We ran harmonic transition-state theory on r2SCAN+rVV10//rev-vdW-DF2 on the surface reaction CH3CH2OH_ads → CH3CH2O_ads + H_ads on Mo(110) with 5.3 × 10¹⁴ cm⁻² of preadsorbed I (A = 1.12 nm²) (remark: the same calculation in rev-vdW-DF2 missed its lab check on clean surfaces' barriers; the layer rearranges into a higher form than its reference, and a lower one may exist; any barrier to entering the layer is left out) and found that its log10 of the reactive uptake coefficient at 300 °C, excluding site blocking by the layer is -0.1.

When the reaction Ti* + 4 F* + 3 Ga(NMe2)3(g) → Ti vacancy + TiF(NMe2)3(g) + 3 GaF(NMe2)2(g) at a top Ti atom (originally bonded to 4 O and 2 F) on fluorinated anatase TiO2(101), with 10.3 F per nm² (cell area 1.16 nm²) is calculated with rev-vdW-DF2//r2SCAN+rVV10 (remark: r2SCAN+rVV10 missed its lab check on which materials etch), the net reaction energy per atom removed is 3.50 eV.